Computed values

compound  space group  case  functional  volume [Å³/atom]
CoPt2NiGe4  Pm  -1.6% strain applied along the [100] axis  DFT (r2SCAN)  14.7